Crystal & Space group & Case & Method & Remark & Result \\
\hline
gaseous trimethyl(pyrrolidino)silane (SiMe3(NC4H8)) & - & C atom (bonded to 3 H and Si; one of 3 alike), free molecule & r²SCAN ΔSCF on r²SCAN+rVV10 geometries & - & binding energy E$_b$ of the carbon 1s level with respect to the vacuum level on a scale anchored to one measured peak 289.58 eV; C 1s binding energy shift relative to C bonded to 4 H in gas-phase CH$_4$ -1.26 eV; C 1s binding-energy shift excluding final-state relaxation, relative to C coordinated to 4 H in gaseous CH$_4$ -0.33 eV; C 1s core-level shift minus its initial-state part, relative to C bonded to 4 H in gas-phase CH$_4$ -0.93 eV \\
vapor-phase elimination of atomic Br from NClBr to give NCl & - & - & r²SCAN-D4//ωB97X-D3(BJ) & not checked against measurements & bond strength (BDE, 0 K) 1.52 eV \\
metal-ferroelectric-metal stack of (001)-oriented Pca2_1 HfO$_2$ and Si-terminated NiSi$_2$(001) at zero bias & - & 8 cation layers thick, fluorite-type NiSi$_2$ strained to match the film, abrupt interfaces, single domain, polarization relative to cubic fluorite & r²SCAN+rVV10 & not checked against measurements; the electrode is strained by up to 6.7%; an electrode reconstructed & P$_⊥$(mid-film)/P$_⊥$(bulk) 97 % \\
pre-reaction complex of the gas-phase oxidative addition Co(CO)$_2$(NO) + SiH$_2$Cl$_2$ → CoH(SiHCl$_2$)(CO)$_2$(NO) & - & spin multiplicity 1 & ωB97X-D3(BJ) & spin-contaminated & scissile Si–H bond distance 1.47 Å; Si-H Mayer bond order (bond broken by the reaction) 0.94; Co–Si separation for the bond created by the reaction 3.22 Å; bond order (Mayer) of the Co–Si bond formed on going from reactants to products 0.04; Co–H separation for the bond created by the reaction 3.35 Å; bond order (Mayer) of the Co–H bond formed on going from reactants to products 0.00 \\
AlCu (310) surface & C2/m, monoclinic & outer planes as cut: Cu/Al/Cu/Al at depths of 0.0/0.2/0.6/0.9 Å, axes: 12.1 × 4.1 × 6.9 Å & rev-vdW-DF2 & not checked against measurements & surface energy γ (at mid-range chemical potentials) 1.71 J/m^2; surface energy γ (Al-poor limit) 1.69 J/m^2; surface energy γ (Al-rich limit) 1.72 J/m^2 \\
the gas-phase dissociative ionization e⁻ + NiCl2(PH3) → NiCl2 + PH3⁺ + 2 e⁻ & - & - & B2GP-PLYP-D3(BJ)//ωB97X-D3(BJ) & not checked against measurements & 0 K thermochemical threshold energy 10.54 eV \\
methylated amorphous SiO2 (a model of SiOCH), with 2.8 Si-CH3 and 1.4 OH per nm² & - & full inhibitor layer of aniline (bound by aniline → C6H6N* + H*, opening a bond of the surface), 1.45 nm² cell, 4.1 molecules per nm² & optB88-vdW//r²SCAN+rVV10 & r2SCAN+rVV10 missed its lab check on layers' densities and losses; one patch of a glass that a learned potential made; sensitive to the site; the layer with a gap isn't in its best packing; the slab may have a lower form; this layer may not form & re-adsorption reaction energy of the least strongly bound molecule -0.75 eV \\
the aqueous cleavage of the Si-Ge bond of SiH(GeH3)2-GeH3 (a cluster model of SiGe) by water & - & 3 further explicit waters, in pure water, associative path & ωB97M-V/C-PCM//B3LYP-D4 & this method missed its lab check; the change with temperature is unreliable; ωB97M-V's barriers for Ge and SiGe are far above those from measured etch rates & log10 of the pseudo-first-order Eyring rate constant per bond in s⁻¹ at 80 °C in pure water -8.1; log10 of the pseudo-first-order Eyring rate constant per bond in s⁻¹ at 160 °C in pure water -5.7 \\
bcc W(110) / FeB-type TiSi(010) junction & - & lower crystal first, 9:2 ratio of surface cells, max. strain 2.5%, 4° between close-packed directions of adjacent crystals & DFT-r2SCAN & an idealized interface & Q$_{Bader}$/A of the lower W -0.8 e/nm²; net Bader charge per unit area on the top TiSi 0.8 e/nm² \\
Si–O bond cleavage in Si(OSiH$_3$)F$_2$-OSiH$_3$ (a cluster model of SiO$_2$) by OH⁻ in aqueous solution & - & plus 3 explicit H2O, etchant conc. 1 M, proceeding associatively & DLPNO-CCSD(T)/CBS//B3LYP-D4 plus ωB97M-V/SMD solvation & this method missed its lab check; the change with temperature is unreliable & log₁₀(k$_{TST}$/s⁻¹) per bond (80 °C, [etchant] = 1 M) 2.9 \\
gaseous MoF2Cl4⁻ & - & doublet, anion of: tetrachlorodifluoromolybdenum & ωB97X-D3(BJ) & - & zero-point vibrational energy 0.263 eV; min. harmonic vib. freq. 80 cm-1; highest ν$_{harm}$ 689 cm-1 \\
OH-terminated amorphous HfO$_2$ (6.7 OH nm⁻²) & - & reaction [C6H5N]H* + Hf(NEtMe)4 → [C6H5N]Hf(NEtMe)3* + HNEtMe (Hf(NEtMe)4 = tetrakis(ethylmethylamido)hafnium) at a full inhibitor layer of aniline (bound by aniline + OH* → C6H6N* + H2O; 4.2 per nm²), simulation cell cross-section 1.19 nm² & HSE06-D3(BJ)//r²SCAN+rVV10 & not checked against measurements; one patch of a glass that a learned potential made & ΔE, separated reactants → adsorbed products 1.77 eV; reaction energy including product desorption, relative to the separated reactants 1.17 eV \\